Computed values

dissociative electron capture by gaseous MnO$_2$Cl to give MnO$_2$ + Cl⁻ / r²SCAN-D4//ωB97X-D3(BJ) (remark: not checked against measurements; a ground state's spin is unsure) / reaction threshold energy from thermochemistry at 0 K -0.03 eV
the gas-phase dissociative electron attachment e⁻ + AsHCl2 → AsHCl + Cl⁻ / PBE0-D3(BJ)//ωB97X-D3(BJ) (remark: not checked against measurements) / reaction threshold energy from thermochemistry at 0 K -0.35 eV
reaction SeH(NH$_2$)(g) + e⁻ → SeH(g) + NH$_2$⁻(g) / CCSD(T)//ωB97X-D3(BJ) (remark: not checked against measurements) / reaction threshold energy from thermochemistry at 0 K 1.60 eV
gas-phase electron-impact dissociative ionization Ge(SH)$_3$ + e⁻ → SH⁺ + Ge(SH)$_2$ + 2e⁻ / PBE0-D3(BJ)//ωB97X-D3(BJ) (remark: not checked against measurements) / reaction threshold energy from thermochemistry at 0 K 11.80 eV
gas-phase dissociative electron attachment e⁻ + CoCp(CO)(N2) → CoCp(CO)⁻ + N2 / B2GP-PLYP-D3(BJ)//ωB97X-D3(BJ) (remark: not checked against measurements; the double hybrid and the other functionals disagree; a ground state's spin is unsure) / reaction threshold energy from thermochemistry at 0 K 0.74 eV
gas-phase EI fragmentation Se(NH$_2$) + e⁻ → [NH$_2$]⁺ + Se + 2e⁻ / ωB97M-V//ωB97X-D3(BJ) (remark: not checked against measurements) / reaction threshold energy from thermochemistry at 0 K 13.86 eV
gas-phase dissociative ionization e⁻ + SiMe2(OiPr) → SiMe2⁺ + OiPr + 2 e⁻ / B2GP-PLYP-D3(BJ)//ωB97X-D3(BJ) (remark: not checked against measurements) / reaction threshold energy from thermochemistry at 0 K 11.56 eV
dissociative ionization of gaseous ZrOCl$_2$ into ZrCl$_2$ + O⁺ + 2 e⁻ by electron impact / ωB97M-V//ωB97X-D3(BJ) (remark: not checked against measurements) / reaction threshold energy from thermochemistry at 0 K 21.33 eV
dissociative electron attachment to gas-phase RuI(CO)$_3$ producing RuI(CO)$_2$⁻ and CO / PBE0-D3(BJ)//ωB97X-D3(BJ) (remark: not checked against measurements) / reaction threshold energy from thermochemistry at 0 K -1.23 eV
the gas-phase dissociative electron attachment e⁻ + CoFCl → CoCl + F⁻ / r²SCAN-D4//ωB97X-D3(BJ) (remark: not checked against measurements) / reaction threshold energy from thermochemistry at 0 K 1.78 eV
gas-phase dissociative electron attachment e⁻ + MoCp2Me → MoCpMe⁻ + Cp / B2GP-PLYP-D3(BJ)//ωB97X-D3(BJ) (remark: not checked against measurements) / reaction threshold energy from thermochemistry at 0 K 3.80 eV
gas-phase dissociative ionization e⁻ + SiMe(SH) → Si(SH) + CH3⁺ + 2 e⁻ / ωB97M-V//ωB97X-D3(BJ) (remark: not checked against measurements) / reaction threshold energy from thermochemistry at 0 K 12.88 eV
gas-phase dissociative ionization e⁻ + RhCp(cod) → Rh(cod)⁺ + Cp + 2 e⁻, cod: 1,5-cyclooctadiene / PBE0-D3(BJ)//ωB97X-D3(BJ) (remark: not checked against measurements) / reaction threshold energy from thermochemistry at 0 K 9.79 eV
gas-phase electron-impact dissociative ionization Zr(SiH$_3$)$_4$ + e⁻ → SiH$_3$⁺ + Zr(SiH$_3$)$_3$ + 2e⁻ / ωB97M-V//ωB97X-D3(BJ) (remark: not checked against measurements) / reaction threshold energy from thermochemistry at 0 K 10.26 eV
gas-phase dissociative ionization e⁻ + WCl5(NEtMe) → WCl4(NEtMe)⁺ + Cl + 2 e⁻ / ωB97M-V//ωB97X-D3(BJ) (remark: not checked against measurements) / reaction threshold energy from thermochemistry at 0 K 9.88 eV
the gas-phase dissociative ionization e⁻ + Si(OH)(OtBu) → Si(OtBu)⁺ + OH + 2 e⁻ / ωB97M-V//ωB97X-D3(BJ) (remark: not checked against measurements) / reaction threshold energy from thermochemistry at 0 K 11.05 eV
the gas-phase dissociative ionization e⁻ + GaMe2(CF3) → GaMe2⁺ + CF3 + 2 e⁻ / PBE0-D3(BJ)//ωB97X-D3(BJ) (remark: not checked against measurements) / reaction threshold energy from thermochemistry at 0 K 9.02 eV
the gas-phase dissociative ionization e⁻ + WF5(NHMe) → WF5⁺ + NHMe + 2 e⁻ / PBE0-D3(BJ)//ωB97X-D3(BJ) (remark: not checked against measurements) / reaction threshold energy from thermochemistry at 0 K 12.23 eV
gas-phase dissociative electron attachment e⁻ + Hf(MeCp)(NMe2)3 → Hf(MeCp)(NMe2)2⁻ + NMe2 / r²SCAN-D4//ωB97X-D3(BJ) (remark: not checked against measurements) / reaction threshold energy from thermochemistry at 0 K 3.59 eV
gas-phase ion-pair formation e⁻ + TiCpH → TiH⁺ + Cp⁻ + e⁻ / B2GP-PLYP-D3(BJ)//ωB97X-D3(BJ) (remark: not checked against measurements) / reaction threshold energy from thermochemistry at 0 K 9.19 eV
gas-phase dissociative ionization e⁻ + CH2(SiMe3)2 → (CH3)3SiCH2Si(CH2)(CH3)2⁺ (rearranged) + H + 2 e⁻, parent molecule: bis(trimethylsilyl)methane / CCSD(T)//ωB97X-D3(BJ) (remark: not checked against measurements) / reaction threshold energy from thermochemistry at 0 K 10.22 eV
dissociative ionization of gaseous MoCl$_2$Br into MoCl$_2$ + Br⁺ + 2 e⁻ by electron impact / PBE0-D3(BJ)//ωB97X-D3(BJ) (remark: not checked against measurements) / reaction threshold energy from thermochemistry at 0 K 15.10 eV
gas-phase dissociative ionization e⁻ + AlCl(SMe) → AlCl⁺ + SMe + 2 e⁻ / ωB97M-V//ωB97X-D3(BJ) (remark: not checked against measurements) / reaction threshold energy from thermochemistry at 0 K 10.88 eV
electron-induced dipolar dissociation of gaseous ClNO into O⁻ and NCl⁺ / CCSD(T)//ωB97X-D3(BJ) (remark: not checked against measurements) / reaction threshold energy from thermochemistry at 0 K 14.64 eV